Computed values

Al2 As2 Ga1 P1 (P3m1), (11-20) slab, thickness t = 5.9 Å by PBE0@PBE -> computed smallest direct gap 1.771 eV
hydrophilite (calcium chloride), (001) slab, thickness t = 10.3 Å by hybrid DFT (HSE06) -> computed smallest direct gap 6.273 eV; vs experiment: bulk CaCl2 (Pnnm): band gap 10.5 eV (single crystal, XPS and quantum yield)